Calculated properties

According to DFT (r2SCAN), an O atom (bonded to 2 In and 2 Zn; to 2 In and 1 Zn without the defect; 2.46 Å from the defect) at interstitial H (charge -1; as H on metal; nearest metals Zn at 1.8 Å, In at 1.9 Å, Zn at 2.5 Å, In at 3.4 Å and Zn at 3.5 Å) in melt-quenched amorphous InGaZnO4 (quench rate 3 K/ps) (remark: such values missed their lab check; a learned potential made the glass; usually not the lowest form at this charge; includes a lasting rearrangement of the glass) has a C_Q(¹⁷O) of -2.05 MHz and an EFG asymmetry parameter η of 0.71.
According to DFT-PBEsol, Mg-Zr co-doped wurtzite AlN with 8.33% Mg and 8.33% Zr on the cation sites ((0001)-oriented film at +3% biaxial strain, single Al40Mg4Zr4N48 special quasirandom structure) (remark: the same calculation in r2SCAN+rVV10 missed its lab check) has an εxx^∞ (x ⊥ c) of 5.06 and an ε∞ parallel to c of 5.37.